CuLi₅O₈P₂ [#6], element: O, hole: whole / r2SCAN / energy of the first peak relative to the first inflection point: 2.0 eV
α-quartz-type AlO₄P, element: O, hole: whole / r2SCAN / energy of the first peak relative to the first inflection point: 0.6 eV